Sc5FeCu4 [P4/mmm, no. 123] | DFT-r2SCAN | interband ε2 (3 eV): 8.7 | interband ε2 (5 eV): 7.7